According to DFT (PBEsol), monoclinic ordered RuTe₀.₅Se₁.₅ (P2₁) has a density of 8.533 g/cm³, a mean distance to the nearest neighbour of 2.489 Å, a lattice constant a of 6.041 Å, a lattice constant b of 6.042 Å, a lattice constant c of 6.044 Å and a β of the conventional cell of 91.34 °.